Li3AlS2 in P3m1 was studied in r2SCAN meta-GGA, where its magnetic moment per atom equals 0.0 μ_B/atom.